* As_2O≡Ga• defect near the interface of Al<sub>2</sub>O<sub>3</sub> on cation-ended In<sub>0.5</sub>Ga<sub>0.5</sub>As(001), 0.5 Å into the In0.5Ga0.5As from interface 2, the lower cation-terminated (001) face of In0.5Ga0.5As against Al2O3, total charge 0, reaction: Ga• + HCl → Ga-Cl + H: HSE06 (remark: one path at one site in one model; the dangling bond's spin starts on another atom; not checked against measurements) reaction energy from separated reactants to separated products 0.70 eV